First-principles data

orthorhombic N6Nb5Ta (Pmm2), +0.5% biaxial strain in the (100) plane
functional: GGA-PBEsol
strain-induced change in total energy: 0.853 meV atom⁻¹
mean in-plane stress (negative in compression): 3.334 GPa

Hf2CoNi3Si4 (C222), -0.75% biaxial strain in the (001) plane
functional: SevenNet-0 (machine-learned potential)
strain-induced change in total energy: 1.122 meV atom⁻¹
mean in-plane stress (negative in compression): -1.767 GPa

AlH3 (R-3c), -0.8% biaxial strain in the (0001) plane
functional: MACE-MPA-0 (machine-learned potential)
strain-induced change in total energy: 0.267 meV atom⁻¹
mean in-plane stress (negative in compression): -0.611 GPa

tetragonal GeSi2 (I-4m2), +1% biaxial strain in the (001) plane
functional: MACE-MPA-0 (machine-learned potential)
strain-induced change in total energy: 1.576 meV atom⁻¹
mean in-plane stress (negative in compression): 1.183 GPa

GaAl2Sb3 (P3m1), +2.4% biaxial strain in the (10-10) plane, other dimensions held
functional: PBE+SOC
strain-induced change in total energy: 11.57 meV atom⁻¹
mean in-plane stress (negative in compression): 2.405 GPa

trigonal Ge4PbSi3 (P3m1), -3% biaxial strain in the (0001) plane
functional: GGA-PBEsol
remark: doubtful
strain-induced change in total energy: 19.30 meV atom⁻¹

rhombohedral Cd4Se4TeZn (R3m), -2% uniaxial strain along [0001]
functional: MACE-MPA-0+D3(BJ) (machine-learned potential)
strain-induced change in total energy: 1.994 meV atom⁻¹
σ (uniaxial, tension positive): -1.086 GPa

monoclinic N8O6ScSi6Y3 (Cm), +1% uniaxial strain along [100]
functional: GGA-PBEsol
strain-induced change in total energy: 0.959 meV atom⁻¹
σ (uniaxial, tension positive): 2.844 GPa

MgZnO2 (R-3m), -0.5% biaxial strain in the (0001) plane
functional: rigid-ion Morse (force field)
strain-induced change in total energy: 0.518 meV atom⁻¹
mean in-plane stress (negative in compression): -1.845 GPa

rhombohedral As2BGa (R3m), +2% biaxial strain in the (10-10) plane, other dimensions held
functional: GGA-PBEsol
strain-induced change in total energy: 10.06 meV atom⁻¹
mean in-plane stress (negative in compression): 4.373 GPa

LiInO2 (I41/amd), +3% biaxial strain in the (001) plane, other dimensions held
functional: GGA-PBEsol
strain-induced change in total energy: 17.20 meV atom⁻¹
mean in-plane stress (negative in compression): 8.144 GPa

GeO2Sn, 2D form, +2.4% uniaxial strain along a shortest lattice vector
functional: GGA-PBE
strain-induced change in total energy: 1.665 meV atom⁻¹
in-plane uniaxial stress (+ tensile, − compressive): 0.753 N/m

BiSbSe2Te, 2D form, -1% biaxial strain in its plane
functional: r²SCAN
strain-induced change in total energy: 1.678 meV atom⁻¹
mean in-plane 2D stress (positive = tensile): -0.902 N/m

trigonal C6Ta2Ti2VZr (P3m1), -3% biaxial strain in the (0001) plane, other dimensions held
functional: PET-OMAD-S (machine-learned potential)
strain-induced change in total energy: 40.29 meV atom⁻¹
mean in-plane stress (negative in compression): -21.89 GPa

tetragonal HfO9Sr3Ti2 (P4/mmm), +0.8% biaxial strain in the (110) plane
functional: r²SCAN
strain-induced change in total energy: 1.679 meV atom⁻¹
mean in-plane stress (negative in compression): 2.898 GPa

WO3 (Pm-3m), +2.4% biaxial strain in the (001) plane, other dimensions held
functional: GGA-PBEsol
strain-induced change in total energy: 30.72 meV atom⁻¹
mean in-plane stress (negative in compression): 14.34 GPa

cubic Se4Tl3V (I-43m), -1.5% biaxial strain in the (001) plane
functional: PET-MAD-S 1.6 (machine-learned potential)
strain-induced change in total energy: 2.263 meV atom⁻¹
mean in-plane stress (negative in compression): -0.803 GPa

tetragonal Hf3O8Zr (P-42m), -2% uniaxial strain along [001]
functional: PET-MAD-S 1.6 (machine-learned potential)
strain-induced change in total energy: 4.358 meV atom⁻¹
σ (uniaxial, tension positive): -6.489 GPa

AgCu2Ga (P4/mmm), +3% biaxial strain in the (001) plane
functional: r²SCAN
remark: doubtful
strain-induced change in total energy: 4.576 meV atom⁻¹

rhombohedral Cd2IP (R3m), +3% uniaxial strain along [1-100]
functional: PET-OMat-S (machine-learned potential)
strain-induced change in total energy: 3.936 meV atom⁻¹
σ (uniaxial, tension positive): 1.269 GPa

ZrTiSi2 (P21/m), +1% biaxial strain in the (010) plane
functional: MACE-MPA-0 (machine-learned potential)
strain-induced change in total energy: 2.802 meV atom⁻¹
mean in-plane stress (negative in compression): 2.723 GPa

hexagonal strontium digallide (P6/mmm), -4.5% uniaxial strain along [1-100]
functional: SCAN
remark: doubtful
strain-induced change in total energy: 21.62 meV atom⁻¹

rhombohedral CdPbSSe (R3m), -1% uniaxial strain along [0001]
functional: revTPSS
strain-induced change in total energy: 0.372 meV atom⁻¹
σ (uniaxial, tension positive): -0.503 GPa

monoclinic Al4MnTe8Zn (C2), +1% biaxial strain in the (001) plane
functional: MACE-MPA-0 (machine-learned potential)
strain-induced change in total energy: 1.074 meV atom⁻¹
mean in-plane stress (negative in compression): 0.530 GPa